Simulation summary

Calculations on Sr5Ge3 (I4/mcm) with PBEsol (remark: doubtful: the average over energy may be far from the value at the Fermi level itself, and can even change the other way) yield a DOS near E<sub>F</sub> (about ±0.4 eV) of 0.559 states/eV per atom.

With TM, we obtain for Pb<sub>Ta</sub> in Ta<sub>2</sub>Nb<sub>3</sub>Ru<sub>5</sub> (P2/m, monoclinic) (1 out of 6) a DOS near E<sub>F</sub> (about ±0.4 eV) of 0.614 states/eV per atom.

Calculations on Bi<sub>Sr</sub> in alpha-Sr<sub>2</sub>VO<sub>4</sub> (I4/mmm, tetragonal) (1 out of 10) with r2SCAN yield a DOS near E<sub>F</sub> (about ±0.4 eV) of 0.224 states/eV per atom, a near-E<sub>F</sub> spin polarization of 96.55 %, a total spin magnetic moment of the cell of 6 μB and a maximum local spin moment of 1.068 μB.

With r²SCAN-L, we obtain for Ag<sub>4</sub>Sc<sub>4</sub>Cd<sub>3</sub>InAl<sub>4</sub> (Immm, orthorhombic) a DOS near E<sub>F</sub> (about ±0.4 eV) of 0.660 states/eV per atom.

With PBEsol, we obtain for Ti substituting for Ni in L12 MnNi3 (Pm-3m) (1 in 24) a DOS near E<sub>F</sub> (about ±0.4 eV) of 1.029 states/eV per atom, a near-E<sub>F</sub> spin polarization of 14.56 %, a total spin magnetic moment of the cell of 35.67 μB and a maximum local spin moment of 3.102 μB.

With HSE06, we obtain for Ba<sub>4</sub>In<sub>2</sub>O (P2<sub>1</sub>/m, monoclinic) a DOS near E<sub>F</sub> (about ±0.4 eV) of 0.615 states/eV per atom.

Calculations on neutral Au<sub>Ga</sub> (4-fold site) in SrPdAuGa<sub>2</sub> (Cmme, orthorhombic) (30 atoms per supercell) with HSE06 yield a DOS near E<sub>F</sub> (about ±0.4 eV) of 0.402 states/eV per atom.

Calculations on neutral Vac<sub>Mo</sub> in VWMoRu (F-43m, cubic) (32 atoms per supercell) with mBEEF yield a DOS near E<sub>F</sub> (about ±0.4 eV) of 0.985 states/eV per atom.

With r²SCAN+D3(BJ), we obtain for Ga substituting for In (14-fold site) in Ca4MgIn3 (R-3m) (1 in 12) a DOS near E<sub>F</sub> (about ±0.4 eV) of 0.447 states/eV per atom.

Calculations on N substituting for C (site 2 of 4) in NbTi5C6 (P2/m) (1 in 24) with r2SCAN yield a DOS near E<sub>F</sub> (about ±0.4 eV) of 0.218 states/eV per atom.

With r2SCAN, we obtain for Os<sub>Fe</sub> in ScFeSi (P4/nmm, tetragonal) (1 out of 8) a DOS near E<sub>F</sub> (about ±0.4 eV) of 0.676 states/eV per atom.

With HSE06, we obtain for neutral V<sub>C</sub> in Ti<sub>2</sub>GaC (R-3m, rhombohedral) (28 atoms per supercell) a DOS near E<sub>F</sub> (about ±0.4 eV) of 0.350 states/eV per atom.